Within HSE06, Zn3Al2Cr12Se24 (I-4m2) is found to have a calculated band gap of 1.25 eV.

Within HSE06, AgMg2GaS4 (I-42m) is found to have a calculated band gap of 3.27 eV.

hexagonal yttrium(III) oxide (P-3m1) was studied in GW (G0W0@r²SCAN), where its calculated band gap equals 6.33 eV. Measurements on Y2O3 (Ia-3) find a band gap of 5.6 eV (approximate).

Within HSE06, Na2Pb3PaSe6 (C2/m) is found to have a calculated band gap of 2.24 eV.

La3CoBi (Pm) was studied in r²SCAN+rVV10, where its calculated band gap equals 0.00 eV.

Sr8Bi5Sb (I-4) was studied in HSE06, where its calculated band gap equals 0.00 eV.

Within HSE06, Co6(P3O10)(P2O7)2 (P21/m) is found to have a calculated band gap of 0.00 eV.

Within HSE06, EuVO2(SeO3)2 (P-1) is found to have a calculated band gap of 2.53 eV.

Within HSE06, LaCu2F6 (C2/m) is found to have a calculated band gap of 0.00 eV.

CaBi2O3(TeO3) (R3) was studied in r2SCAN, where its calculated band gap equals 2.68 eV.

Within HSE06, Ba2ScPuO6 (Fm-3m) is found to have a calculated band gap of 2.70 eV.

La2Ag2Al (C2/m) was studied in r2SCAN, where its calculated band gap equals 0.00 eV.